First-principles data

At the DFT (PBEsol) level, CsLiBr2 in P4/nmm shows a PBEsol percentage of the other modes' thermal expansion cancelled at 300 K by phonons that stiffen on expansion of 0.0 % and a (∂T/∂P)_S at 300 K from PBEsol of 35.2 K/GPa. According to DFT (PBEsol), Li<sub>2</sub>AgBr<sub>2</sub>Cl in P-3m1, trigonal has a PBEsol percentage of the other modes' thermal expansion cancelled at 300 K by phonons that stiffen on expansion of 1 % and a (∂T/∂P)_S at 300 K from PBEsol of 19.8 K/GPa.